Simulation summary

When the reaction C6H15OSi* + H2O → C6H16OSi + OH* at a full inhibitor layer of butyl(dimethylamino)dimethylsilane (bound by SiMe2(nBu)(NMe2) + H* → SiC6H15* + C2H7N; 2.5 per nm²) on amorphous HfO2 with 6.7 OH/nm² (cell footprint 1.19 nm², gas pressure set to 10 Pa) is calculated with transition-state theory on ωB97M-V//r2SCAN+rVV10 (remark: r2SCAN+rVV10 missed its lab check on layers' densities and losses; one patch of a glass that a learned potential made; other bonds change too), the E_a for desorption of the gaseous product (Arrhenius, 250 °C) is 1.26 eV and the log10 of the first-order rate constant for desorption of the gaseous product in s⁻¹ at 250 °C is 7.5.